DFT results

| formula | space group | case | functional | result |
|---|---|---|---|---|
| V₁₆ON | Cmmm | - | r²SCAN | transverse sound velocity v_t of the polycrystalline aggregate 3.265 km/s; Debye temperature (elastic) 472.9 K |
| Hf3TiS4Se4 | Cm | sheet, 1 layer | LDA | electron affinity (EA) 5.6 eV |